Computed values

Task: estimate the r2SCAN result for perovskite zinc metagermanate (space group #62).
Answer: mean atomic volume 9.3 Å^3/atom

Task: estimate the HSE06 result for ZrNb4CrC6 (space group #10) (remark: not the ground state).
Answer: electronic density of states near the Fermi level (within about 0.4 eV) 0.239 states/eV per atom, spin polarization near the Fermi level 6.65 % and maximum spin magnetic moment on a single atom 2.536 μ_B

Task: estimate the r2SCAN+SOC result for a neutral Y-on-Ta antisite in Y2Ta2C3 (space group #2) (supercell size: 35 atoms).
Answer: electronic density of states near the Fermi level (within about 0.4 eV) 0.379 states/eV per atom

Q: What does r2SCAN give for Fe2Co2Al7 (space group #12)?
A: The electronic density of states near the Fermi level (within about 0.4 eV) is 0.385 states/eV per atom, the spin polarization near the Fermi level is -27.07 % and the maximum spin magnetic moment on a single atom is 1.857 μ_B.